DFT results

* ReGeSb (P4/nmm, No. 129), (101) surface: GGA-PBEsol surface energy σ 0.75 J/m²